Simulation summary

Cu2Si2S3O3 (Pmm2) / r2SCAN+SOC (remark: doubtful: it includes the strain energy of another functional's geometry) / enthalpy of mixing ΔH_mix from the Pmma end members CuSiO3 and CuSiS3: 131.3 meV atom⁻¹